2H-molybdenum disulphide, complex of a Ta substitutional on Mo and a N substitutional on S, 2H stacking, cell parameters taken from experiment, defect charge 0 by DFT (r2SCAN) (remark: such values missed their lab check, which had only other elements) => initial-state Mo 3d binding-energy shift from the perfect crystal (mean over 2 atoms 2.4 Å from the defect's centre) -0.08 eV, initial-state S 2p binding-energy shift from the perfect crystal (one atom 2.4 Å from the defect's centre) -0.50 eV, initial-state S 2p binding-energy shift from the perfect crystal (mean over 2 atoms 2.7 Å from the defect's centre) -0.31 eV, initial-state S 2p binding-energy shift from the perfect crystal (mean over 2 atoms 3.2 Å from the defect's centre) -0.34 eV, initial-state Mo 3d binding-energy shift from the perfect crystal (mean over 2 atoms 3.4 Å from the defect's centre) -0.14 eV, initial-state S 2p binding-energy shift from the perfect crystal (mean over 2 atoms 3.4 Å from the defect's centre) -0.15 eV